| compound | space group | system | method | remark | result |
|---|---|---|---|---|---|
| WPt2Ni2 | C2/m | (100) surface, 9.0 Å film | optB88-vdW | - | work function φ 4.95 eV |
| CoMnNi₂Pd₂Pt₆ | Pm, #6 | - | DFT (PBEsol) | - | magnetic moment per atom 0.77 μB/atom |
| Co₂NiY₃ | P4/mmm, #123 | - | DFT (PBEsol) | - | formation energy from the elements -0.19 eV/atom |
| In3GaAs2Sb2 | Amm2 | - | DFT (r2SCAN) | - | lattice parameter a 4.392 angstrom; unit cell dimension b 8.841 angstrom; c-axis length 12.48 angstrom |
| CoNi | P3̄m1, #164 | neutral vacant Ni site, 36-atom cell, Ni-rich | DFT (PBEsol) | - | E_f 1.86 eV |
| ordered In₀.₂₅Al₀.₇₅P | Cm, #8 | (010)-oriented surface, 5.9 Å film | DFT (LDA) | doubtful: it includes the strain energy of another functional's geometry | surface energy per unit area 0.97 J/m² |
| CrInS₃ | - | P dopant on a S site (next to 1 Cr and 2 In) in a sheet, 1 in 12 | vdW-DF-C09 | - | total spin magnetic moment of the cell 11 μB; maximum local spin moment 3.010 μB |
| Co₅NbTi₄ | P4/mmm, #123 | - | DFT (PBEsol) | - | lattice parameter a 2.892 angstrom; c-axis length 15.36 angstrom; D_calc 7.483 g/cm^3; avg. NN distance rNN 2.522 angstrom; shortest interatomic distance d_min 2.448 angstrom |
| BaF₆V₂ | P3̄1m, #162 | neutral vacant vanadium site, 27-atom cell | HSE12 | not the ground state; doubtful: the run may have ended in a false, metastable or unconverged electronic or spin state | theoretical widest DOS gap near the Fermi level EF 2.537 eV; theoretical E_gap (HOMO-LUMO) 0.000 eV |
| Mo₃Nb₂Ti | Amm2, #38 | (010)-oriented surface, 4.6 Å film | AM05 | - | theoretical band gap 0.00 eV |
| CaPt₂Y | P4/mmm, #123 | (110)-oriented surface, 12.2 Å film | MS-PBEl | doubtful: it includes the strain energy of another functional's geometry | surface energy per unit area 0.99 J/m² |
| B₃Ca₄O₁₀Sm | Cm, #8 | Sr dopant on a Ca site (site 1 of 2), 1 in 8 | DFT (r2SCAN) | doubtful: it includes the strain energy of another functional's geometry | substitution energy E_sub 0.03 eV |
| Ta2MoVS8 | Pmm2 | neutral S-on-Ta antisite (site 1 of 2), 24-atom cell | rVV10 | - | electronic density of states near the Fermi level (within about 0.4 eV) 0.429 states/eV per atom; spin polarisation near the Fermi level -15.20 %; total spin magnetic moment of the cell 3.129 μB; maximum local spin moment 1.045 μB |
| MnFe6Ga | P-6m2 | Al substituting for Fe (site 2 of 2), 1 in 18 | DFT (r2SCAN) | doubtful: it includes the strain energy of another functional's geometry | substitution energy E_sub -1.04 eV |
| In₂Ti | Cmmm, #65 | - | MACE-MPA-0 (machine-learned potential) | - | formation energy from the elements -0.07 eV/atom |
| AgCuZn₂ | I4̄m2, #119 | (100)-oriented surface, 3.7 Å film | r2SCAN+SOC | doubtful | electronic density of states near the Fermi level (within about 0.2 eV) 0.437 states/eV per atom |